Computed values

Calculations on [Ga(C2H4NO2)2(H2O)2]⁺(aq) (octahedral, singlet, ligand bound by 2 amine N and 2 carboxyl O; ligand, in any protonation state: glycinate) with B3LYP-D4/C-PCM with no outer waters yield a minimum Ga–O_carboxyl bond distance of 1.953 angstrom, a maximum Ga–O(carboxyl) bond distance of 1.964 angstrom, a shortest bond length from Ga to the ligand's amine N of 2.054 Å, a longest bond length from Ga to the ligand's amine N of 2.065 Å, a shortest Ga–O(water) distance of 2.074 angstrom and a d_max(Ga–OH2) of 2.079 angstrom.
Calculations on [Ga(C2O4)2(H2O)2]⁻ dissolved in water (octahedral, singlet, ligand bound by 4 carboxyl O; ligand, in any protonation state: oxalate) with B3LYP-D4/C-PCM with no outer waters yield a minimum Ga–O_carboxyl bond distance of 1.956 angstrom, a maximum Ga–O(carboxyl) bond distance of 1.976 angstrom, a shortest Ga–O(water) distance of 2.050 angstrom and a d_max(Ga–OH2) of 2.069 angstrom.